Calculated properties

Task: estimate the r2SCAN meta-GGA result for CaGa3Al (I4mm, no. 107).
Answer: cell volume per atom 20 Å³ per atom

Task: estimate the HSE06 hybrid DFT result for a neutral Ga vacancy (next to 6 Ag, 5 Ga and 1 Zn) in Ag6ZnGa5 (C2/m) (36-atom cell).
Answer: D(E) averaged from about 0.4 eV below to about 0.4 eV above E_F 0.278 states/eV per atom